{"compound": "amorphous GaZnO_x (Ga/Zn = 1/1)", "system": "O atom (neighbours Ga at 1.91 Å (which has 5 O), Zn at 2.01 Å (5 O), Zn at 2.06 Å (4 O), Zn at 2.07 Å (4 O); 2.72 Å from the defect) at an O vacancy (charge 0; the missing O was bonded to 2 Ga and 1 Zn; nearest metals Ga at 1.5 Å, Ga at 1.6 Å, Zn at 2.3 Å, Zn at 3.3 Å and Ga at 3.6 Å), 1 eV broadening, energy scale calibrated to ZnO's measured peak", "method": "LAK with a full core hole on r2SCAN geometries", "remark": "such values missed their lab check; a learned potential made the glass", "oxygen K-edge photoabsorption onset (defined by σ reaching 0.25 Mb) [eV]": 531.75, "center of gravity of the O K-edge absorption from 528 to 548 eV [eV]": 538.83, "E_peak (O K-edge XAS, peak 1 of 2) [eV]": 534.5, "energy position of oxygen K-edge XANES peak 2 of 2 [eV]": 540.3}
{"compound": "amorphous InGaZnO4 of low density (4.75 g/cm³)", "system": "O atom (neighbours Ga at 1.92 Å (which has 4 O), Ga at 1.94 Å (5 O), Ga at 1.97 Å (4 O), In at 2.51 Å (5 O)), defect-free, quenched sample 1, 1 eV broadening, energy scale calibrated to ZnO's measured peak", "method": "LAK with a full core hole on r2SCAN geometries", "remark": "such values missed their lab check; a learned potential made the glass", "oxygen K-edge photoabsorption onset (defined by σ reaching 0.25 Mb) [eV]": 532.80, "center of gravity of the O K-edge absorption from 528 to 548 eV [eV]": 538.58, "E_peak of the O K-edge absorption (single peak) [eV]": 535.3}
{"compound": "amorphous In-Ga-Zn-O (In:Ga:Zn = 1:2:1)", "system": "mean spectrum of 8 random O atoms, defect-free, quenched sample 6, 1 eV broadening, energy scale calibrated to ZnO's measured peak", "method": "LAK with a full core hole on r2SCAN geometries", "remark": "such values missed their lab check; a learned potential made the glass", "oxygen K-edge photoabsorption onset (defined by σ reaching 0.25 Mb) [eV]": 531.89, "center of gravity of the O K-edge absorption from 528 to 548 eV [eV]": 538.49, "E_peak of the O K-edge absorption (single peak) [eV]": 534.5}
{"compound": "amorphous In-Ga-Zn-O (In:Ga:Zn = 2:3:1)", "system": "O atom (neighbours Ga at 1.90 Å (which has 3 O), Zn at 1.94 Å (4 O), In at 2.13 Å (5 O); 1.94 Å from the defect) at an O vacancy (charge 0; the missing O was bonded to 2 In, 1 Ga and 1 Zn; nearest metals Ga at 1.6 Å, In at 1.7 Å, Zn at 2.1 Å, In at 2.5 Å and In at 3.5 Å), 1 eV broadening, energy scale calibrated to ZnO's measured peak", "method": "r2SCAN with a full core hole", "remark": "such values missed their lab check; a learned potential made the glass", "oxygen K-edge photoabsorption onset (defined by σ reaching 0.25 Mb) [eV]": 531.47, "center of gravity of the O K-edge absorption from 528 to 548 eV [eV]": 538.20, "E_peak (O K-edge XAS, peak 1 of 3) [eV]": 533.1, "energy position of oxygen K-edge XANES peak 2 of 3 [eV]": 535.4, "position of the 3rd of 3 oxygen K-edge X-ray absorption peaks [eV]": 540.2}